When a neutral Se vacancy in Ag2HgSe2 in C2/m (35-atom cell) is calculated with RS-DDH, the computed largest energy gap near the Fermi level is 1.678 eV and the computed HOMO-LUMO gap is 1.678 eV.
When a Ge_P center in CuIn3P2Te2 in P-4m2, No. 115 (1-in-8 replacement) is calculated with r2SCAN meta-GGA, the lattice parameter along the a axis is 4.280 Å, the cell parameter along the c axis is 12.28 Å, the average distance from the dopant site to its 4 nearest neighbors is 2.583 Å and the relative change in mean atomic volume is 0.657 %.